DFT results

With r2SCAN meta-GGA, we obtain for Cu2Sn3 (P63/mmc) a spectral reflectance R(λ) at 450 nm of 71 %, a spectral reflectance R(λ) at 550 nm of 78 %, a spectral reflectance R(λ) at 633 nm of 81 % and a spectral reflectance R(λ) at 650 nm of 81 %.

Calculations on Cu3Te2 (P21/m) with r2SCAN meta-GGA yield a spectral reflectance R(λ) at 450 nm of 37 %, a spectral reflectance R(λ) at 550 nm of 31 %, a spectral reflectance R(λ) at 633 nm of 24 % and a spectral reflectance R(λ) at 650 nm of 23 %.

Calculations on tetragonal La2Ag3Zn4Ga (P-4m2) with r2SCAN meta-GGA yield a spectral reflectance R(λ) at 450 nm of 55 %, a spectral reflectance R(λ) at 550 nm of 60 %, a spectral reflectance R(λ) at 633 nm of 63 % and a spectral reflectance R(λ) at 650 nm of 64 %.

With r2SCAN meta-GGA, we obtain for rhombohedral Ca3Pd7Cu2 (R-3m) a spectral reflectance R(λ) at 450 nm of 52 %, a spectral reflectance R(λ) at 550 nm of 60 %, a spectral reflectance R(λ) at 633 nm of 63 % and a spectral reflectance R(λ) at 650 nm of 63 %.

Calculations on trigonal Ba3Fe2GaO9 (P-3m1) with r²SCAN+U yield a spectral reflectance R(λ) at 450 nm of 22 %, a spectral reflectance R(λ) at 550 nm of 19 %, a spectral reflectance R(λ) at 633 nm of 19 % and a spectral reflectance R(λ) at 650 nm of 22 %.

Calculations on orthorhombic La2WN3 (Immm) with r2SCAN meta-GGA yield a spectral reflectance R(λ) at 450 nm of 32 %, a spectral reflectance R(λ) at 550 nm of 40 %, a spectral reflectance R(λ) at 633 nm of 43 % and a spectral reflectance R(λ) at 650 nm of 42 %.

Calculations on orthorhombic Ag5Au3 (Cmmm) with r2SCAN meta-GGA yield a spectral reflectance R(λ) at 450 nm of 50 %, a spectral reflectance R(λ) at 550 nm of 91 %, a spectral reflectance R(λ) at 633 nm of 94 % and a spectral reflectance R(λ) at 650 nm of 94 %.

With r2SCAN meta-GGA, we obtain for SrCa2Cu (Cmcm) a spectral reflectance R(λ) at 450 nm of 57 %, a spectral reflectance R(λ) at 550 nm of 73 %, a spectral reflectance R(λ) at 633 nm of 74 % and a spectral reflectance R(λ) at 650 nm of 73 %.

Calculations on ScRhGa2 (Cmcm) with r2SCAN meta-GGA yield a spectral reflectance R(λ) at 450 nm of 47 %, a spectral reflectance R(λ) at 550 nm of 46 %, a spectral reflectance R(λ) at 633 nm of 56 % and a spectral reflectance R(λ) at 650 nm of 57 %.

Calculations on Ti3CAsN (P-3m1) with r2SCAN meta-GGA yield a spectral reflectance R(λ) at 450 nm of 50 %, a spectral reflectance R(λ) at 550 nm of 52 %, a spectral reflectance R(λ) at 633 nm of 57 % and a spectral reflectance R(λ) at 650 nm of 57 %.

With r2SCAN meta-GGA, we obtain for Mg2Ir5CuB2 (P4/mbm) a spectral reflectance R(λ) at 450 nm of 46 %, a spectral reflectance R(λ) at 550 nm of 45 %, a spectral reflectance R(λ) at 633 nm of 52 % and a spectral reflectance R(λ) at 650 nm of 54 %.

Calculations on orthorhombic VIr5 (Cmmm) with r2SCAN meta-GGA yield a spectral reflectance R(λ) at 450 nm of 71 %, a spectral reflectance R(λ) at 550 nm of 70 %, a spectral reflectance R(λ) at 633 nm of 71 % and a spectral reflectance R(λ) at 650 nm of 71 %.

With r2SCAN meta-GGA, we obtain for cubic YPdZnIn (F-43m) a spectral reflectance R(λ) at 450 nm of 37 %, a spectral reflectance R(λ) at 550 nm of 59 %, a spectral reflectance R(λ) at 633 nm of 70 % and a spectral reflectance R(λ) at 650 nm of 71 %.

With r2SCAN meta-GGA, we obtain for V4SiC2 (Cmcm) a spectral reflectance R(λ) at 450 nm of 45 %, a spectral reflectance R(λ) at 550 nm of 52 %, a spectral reflectance R(λ) at 633 nm of 56 % and a spectral reflectance R(λ) at 650 nm of 56 %.

Calculations on orthorhombic Zr3NiIr2GaAl2 (Amm2) with r2SCAN meta-GGA yield a spectral reflectance R(λ) at 450 nm of 51 %, a spectral reflectance R(λ) at 550 nm of 55 %, a spectral reflectance R(λ) at 633 nm of 54 % and a spectral reflectance R(λ) at 650 nm of 54 %.

With r2SCAN meta-GGA, we obtain for Mg5In3 (Cmmm) a spectral reflectance R(λ) at 450 nm of 84 %, a spectral reflectance R(λ) at 550 nm of 85 %, a spectral reflectance R(λ) at 633 nm of 84 % and a spectral reflectance R(λ) at 650 nm of 83 %.